DFT results

non-crystalline SiO₂ carrying 4.1 OH per nm² of surface, surface O atom (bonded to Si, and to Si of the adsorbate; 0.4 Å below the adsorbate-free surface's top heavy atom) beside the adsorbed product of the step O-SiCl3* + H2O → O-SiCl2(OH)* + HCl (earlier: SiCl4 binds at O-H and loses Cl as HCl), θ = 0.69 nm⁻² | HSE06 ΔSCF on r²SCAN+rVV10 geometries (remark: its lab check passed, but had no case like this; one small patch, and a learned potential made the glass; the surface is metastable, as it has a lower form; the product may have lower forms) | O 1s core ionization energy (relative to the vacuum level of the surface with no adsorbate, calibrated using one experimental peak) 538.29 eV | XPS chemical shift of O 1s from the substrate component 0.12 eV